Computed values

LDA predicts that NbN-gated GaN with a 12-monolayer nitride barrier (layer sequence 9×Al, 1×In, 2×Al) and In in channel monolayer 3 at strain ε = −1.5% (remark: planes in order from the GaN) has an areal carrier density of 13.3 10¹²/cm², a smallest buckling amplitude among the nitride planes of 0.57 Å, a depth of the confined electron gas of 5.60 Å and a subband splitting energy of 1.10 eV.